Calculated properties

## (101) face of alpha-cristobalite SiO2 carrying 4.9 hydroxyls per square nanometre as single silanols, O atom (in a molecule with no bond to the surface; bonded to H and C; donating an H bond to O) of intact adsorbed acetic acid, surface coverage 0.61 nm⁻²
r2SCAN on r2SCAN+rVV10 geometries results
atoms-in-molecules (AIM) charge on O in the ground state: -1.25 e
final-state Bader charge of O, including the core-hole charge: -0.73 e
Bader electron gain ΔN of the adsorbate in response to core ionization (overestimates the transferred charge): 0.10